{"compound": "hydroxyl-covered (0001) face of alpha-Al2O3 bearing 15.3 bridged OH groups per square nanometre", "system": "surface O atom (bonded to H and 2 Al, and to Al of the adsorbate; 0.1 Å above the adsorbate-free surface's top heavy atom) beside the adsorbed product of the step O-H* + O-AlMe2* → (O)2AlMe* + CH4 (earlier: AlMe3 monomer binds at O-H and loses Me as CH4), at a coverage of 0.73/nm²", "method": "r²SCAN ΔSCF on r²SCAN+rVV10 geometries", "remark": "its lab check passed, but had no case like this; the product may have lower forms", "core-level O 1s binding energy (from the vacuum level of the adsorbate-free surface, calibrated to one measured line) [eV]": 537.23, "core-level O 1s binding-energy shift (relative to the substrate's own line) [eV]": 2.99, "initial-state part of the O 1s shift (relative to the substrate's own line) [eV]": 2.20, "final-state (screening) part of the O 1s shift (relative to the substrate's own line) [eV]": 0.79}
{"compound": "α-quartz SiO2(10-10) (vicinal silanol density 7.6 nm⁻²)", "system": "surface O atom (bonded to Si, and to Si of the adsorbate; accepting an H bond from O; 0.2 Å below the adsorbate-free surface's top heavy atom) beside the adsorbed product of the step O-H* + SiH3(NiPr2) → O-SiH3* + HNiPr2, at a coverage of 0.76/nm²", "method": "HSE06 ΔSCF on r²SCAN+rVV10 geometries", "remark": "its lab check passed, but had no case like this; the product may have lower forms", "core-level O 1s binding energy (from the vacuum level of the adsorbate-free surface, calibrated to one measured line) [eV]": 538.25, "core-level O 1s binding-energy shift (relative to the substrate's own line) [eV]": 0.16}
{"compound": "bare monoclinic HfO2(001)", "system": "O atom (bonded to 2 H, and to 2 Hf of the surface; donating an H bond to O) of intact adsorbed H2O, coverage 0.95 per nm²", "method": "HSE06 ΔSCF on r²SCAN+rVV10 geometries", "remark": "its lab check passed, but had no case like this; the surface is metastable, as it has a lower form; at best metastable, as a reacted form is lower", "core-level O 1s binding energy (from the vacuum level of the adsorbate-free surface, calibrated to one measured line) [eV]": 539.94, "core-level O 1s binding-energy shift (relative to the substrate's own line) [eV]": 3.90}